Computed values

formula, system, method, lowest zone-center optical phonon frequency (negative if imaginary) [cm^-1]
CuPt-ordered In2PAs, under biaxial strain of -2% in the (0001) plane, DFT-PBE, 44.57